According to r2SCAN, monoclinic Ba2 Ge2 In3 in C2/m, no. 12 has a g(E$_{F}$) of 0.38 per eV per atom.
At the r2SCAN level, Ca5InSn4 in P4/mmm shows a g(E$_{F}$) of 0.37 per eV per atom.
According to r2SCAN, tetragonal O6 Pd2 Te1 in P4$_{2}$/mnm, no. 136 has a g(E$_{F}$) of 0.16 per eV per atom.
At the r2SCAN level, tetragonal Ge2 La1 Ru2 in I4/mmm, no. 139 shows a g(E$_{F}$) of 0.38 per eV per atom.
At the r2SCAN level, CuSe in F-43m shows a g(E$_{F}$) of 0.81 per eV per atom.
At the r2SCAN level, K2Mn2US6 in C2/m shows a g(E$_{F}$) of 0.15 per eV per atom.
At the r2SCAN level, Ca2Ir5InSi2 in P4/mbm shows a g(E$_{F}$) of 0.29 per eV per atom.
At the r2SCAN level, Co3Ni8 in C2/m shows a g(E$_{F}$) of 0.84 per eV per atom.
At the r2SCAN level, tetragonal Al1 F1 Ge1 Sr1 in P4/nmm, no. 129 shows a g(E$_{F}$) of 0.061 per eV per atom.
At the r2SCAN level, hexagonal Ga1 N1 Ta1 Ti1 in P$\bar{6}$m2, no. 187 shows a g(E$_{F}$) of 0.48 per eV per atom.
According to r2SCAN, Pd2Ag5Au4 in P2/m has a g(E$_{F}$) of 0.29 per eV per atom.
According to r2SCAN, tetragonal Al1 Pd8 in I4/mmm, no. 139 has a g(E$_{F}$) of 1.16 per eV per atom.
At the r2SCAN level, Y2Cu4GeSi3 in P-4m2 shows a g(E$_{F}$) of 0.33 per eV per atom.
According to r2SCAN, La2IrAl3 in P63/mmc has a g(E$_{F}$) of 0.58 per eV per atom.
According to r2SCAN, Hf4VFe5 in P4/mmm has a g(E$_{F}$) of 0.50 per eV per atom.
According to r2SCAN, LaMgPd4Sn2 in R-3m has a g(E$_{F}$) of 0.50 per eV per atom.
At the r2SCAN level, orthorhombic Ba6 In1 Mg5 in Immm, no. 71 shows a g(E$_{F}$) of 0.77 per eV per atom.
At the r2SCAN level, CrCo2 in Cmcm shows a g(E$_{F}$) of 0.66 per eV per atom.
At the r2SCAN level, Zr11Co4Ga9 in Cmmm shows a g(E$_{F}$) of 0.42 per eV per atom.
At the r2SCAN level, orthorhombic Co3 Ga5 Zr2 in Ibam, no. 72 shows a g(E$_{F}$) of 0.31 per eV per atom.
At the r2SCAN+U+rVV10 level, trigonal Cs2 I6 Li1 Ni1 in P$\bar{3}$m1, no. 164 shows a g(E$_{F}$) of 0.36 per eV per atom.
At the r2SCAN level, orthorhombic C3 Hf2 Ti1 in Pnma, no. 62 shows a g(E$_{F}$) of 0.12 per eV per atom.
At the r2SCAN level, La6Ag5 in Immm shows a g(E$_{F}$) of 1.11 per eV per atom.
According to r2SCAN, ScCo6As4 in P-6m2 has a g(E$_{F}$) of 0.40 per eV per atom.